[HSE06] K2Na13Bi5 [Immm]: calculated energy gap = 0.3 eV
[RPBE against the same mixture] Hf7Sn3O20 [Pc], compare: mixture: E_RPBE(compound) − E_RPBE(competing-phase mixture) = 13 meV atom⁻¹
[r²SCAN] Zr3Ni2RhAl3 [P-62m]: K0 = 151 GPa
[r2SCAN+U] MgCoMnF6 [Cmm2]: density = 3.91 g/cc, energy relative to competing phases = 5 meV atom⁻¹